Calculated properties

PBEsol gives KLaTi2O6 (space group #225) an electron effective mass of 0.54 electron masses.
PBEsol gives InAl7N8 (space group #156) (+2% (10-10) biaxial strain) an electron effective mass of 0.43 electron masses.
PBE gives HgBe3S4 (space group #6) (external pressure of 4.5 GPa) (remark: doubtful) an electron effective mass of 0.40 electron masses.
LDA gives Mg2SnSiO6 (space group #146) (-3% uniaxial strain parallel to [0001]) an electron effective mass of 0.39 electron masses.
PBEsol gives caesium calcium iodide (space group #62) (fixed RbCaI3 cell) an electron effective mass of 0.68 electron masses.
r²SCAN+rVV10 predicts that Al4Se3S (space group #156) ((0001) biaxial strain, ε∥ = +2.4%, ε⊥ = 0) has an electron effective mass of 0.48 electron masses.
PBE+D3(BJ) predicts that 2H-PbI2 (space group P-3m1) (-3.6% biaxial strain in the (0001) plane, other dimensions held) has an electron effective mass of 0.29 electron masses.
PBEsol predicts that Na2BiNbO6 (space group #146) has an electron effective mass of 0.51 electron masses.
PBE predicts that ZnTlGaO4 (space group #160) has an electron effective mass of 0.11 electron masses.
PBE predicts that NaNO2 (space group Imm2) (+2% uniaxial strain along [010], other dimensions held) has an electron effective mass of 3.25 electron masses.
PBEsol gives Si2GeN4 (space group #11) (+2% uniaxial strain parallel to [100]) (remark: doubtful) an electron effective mass of 0.43 electron masses.
PBEsol predicts that Cs2PtI3F3 (space group Fmm2) (remark: doubtful: the gap is so narrow that the bands may be inverted) has an electron effective mass of 0.21 electron masses.
r²SCAN gives a two-dimensional structure of Hf3S4Se2 (biaxial strain ε∥ = +1.5%) (remark: doubtful) an electron effective mass of 0.47 electron masses.
rev-vdW-DF2 predicts that ilmenite magnesium metatitanate (remark: doubtful) has an electron effective mass of 3.76 electron masses.
PBE predicts that Li5TaO5 (space group C2/m) (-0.8% uniaxial strain along [100]) (remark: doubtful) has an electron effective mass of 0.96 electron masses.
PBEsol gives Al5BN6 (space group #156) (external pressure of 10 GPa) an electron effective mass of 0.39 electron masses.